Nitrogen on the oxygen site paired with a vacant oxygen site in sinoite (disilicon dinitride oxide) (charge 0, spin 1/2, about Cs symmetry, nucleus: N with 2 Si at 1.69 Å, part of the defect and with the most spin) was studied in DD-PBE0 on HSE06 geometries, where its isotropic part of the nitrogen-14 hyperfine tensor equals 28.6 MHz, its nitrogen-14 anisotropic hyperfine parameter (A∥ − a)/2 equals 38.5 MHz, its ¹⁴N nuclear quadrupole coupling constant equals 5.47 MHz and its Voronoi spin population of the atom equals 0.837 electrons.
Titanium on the silicon site paired with hydrogen in an interstitial position in beta-silicon nitride (No. 176) (charge -2, spin 1/2, about Cs symmetry, nucleus: N with 2 Si at 1.67 Å and 1 Ti at 1.93 Å, 1.93 Å from the atom with the most spin) was studied in hybrid DFT (HSE06), where its isotropic part of the nitrogen-14 hyperfine tensor equals -3.49 MHz, its nitrogen-14 anisotropic hyperfine parameter (A∥ − a)/2 equals -0.34 MHz, its ¹⁴N nuclear quadrupole coupling constant equals 1.55 MHz, its asymmetry parameter of the electric-field-gradient (EFG) tensor equals 0.00, its Voronoi spin population of the atom equals -0.003 electrons and its local s-channel spin population (PAW-sphere projection) equals -0.001 electrons.
Aluminum on the gallium site paired with the nitrogen self-interstitial in GaN (gallium nitride) (charge +2, spin 1/2, about C1 symmetry, nucleus: N with 1 N at 1.18 Å and 1 Al at 1.91 Å, part of the defect and with the most spin) was studied in hybrid DFT (HSE06), where its isotropic part of the nitrogen-14 hyperfine tensor equals 18.6 MHz, its nitrogen-14 anisotropic hyperfine parameter (A∥ − a)/2 equals 30.2 MHz, its ¹⁴N nuclear quadrupole coupling constant equals 5.34 MHz, its asymmetry parameter of the electric-field-gradient (EFG) tensor equals 0.05, its Voronoi spin population of the atom equals 0.533 electrons and its local s-channel spin population (PAW-sphere projection) equals 0.012 electrons.
C on N's site in wurtzite AlN (P63mc) (charge +2, spin 1/2, about Cs symmetry, nucleus: N with 4 Al at 1.84 to 1.91 Å, 3.16 Å from the atom with the most spin, mean of 2 alike) was studied in DD-PBE0 on HSE06 geometries (remark: this charge is never the stable one; the ground state is unsure), where its isotropic part of the nitrogen-14 hyperfine tensor equals 5.74 MHz, its nitrogen-14 anisotropic hyperfine parameter (A∥ − a)/2 equals 2.33 MHz and its Voronoi spin population of the atom equals 0.042 electrons.